DFT results

With WC, we obtain for Zn2Cd2SeS3 in #1 a formation enthalpy of -0.61 eV per atom. Calculations on YAu5As in #123 with MACE-MPA-0 (machine-learned potential) yield a formation enthalpy of -0.31 eV per atom.